{"formula": "LaThCo₄B₄ (0 3 1)", "sg": "Cmmm, orthorhombic", "case": "spin-unpolarized", "xc": "r2SCAN", "E_vac − EF [eV]": 3.49}
{"formula": "Zr₃N (202̄1)", "sg": "P6₃22, hexagonal", "xc": "r2SCAN", "E_vac − EF [eV]": 3.05}
{"formula": "Y₂Fe₃RhGe₄ (1 1 2)", "sg": "Ibam, orthorhombic", "xc": "r2SCAN", "E_vac − EF [eV]": 4.07}
{"formula": "tungsten silicide (WSi₂)", "sg": "Pnma, orthorhombic", "case": "(1 0 0) facet", "measured": "WSi2 (I4/mmm): work function = 4.7 eV (approximate mid-value of reported values)", "xc": "r2SCAN", "E_vac − EF [eV]": 5.08}